compound; system; theory; Hf(central)–O(leaving) Wiberg index; intrinsic atomic orbital (IAO) charge on the Hf center [e]; partial charge on the leaving oxygen from intrinsic atomic orbital analysis [e]; Wiberg bond order (WBO) of the forming hafnium–fluorine bond
second transition state in the aqueous cleavage of the Hf-O bond of HfF3-OSi(OH)3 (a cluster model of a silicate of Hf) by HF2⁻; "3 further explicit waters, etchant at 1 mol/L, a path on which the metal first binds the new group; at this point: Hf-F forms and H transfer"; ωB97M-V/SMD//B3LYP-D4; 0.67; 1.84; -0.99; 0.12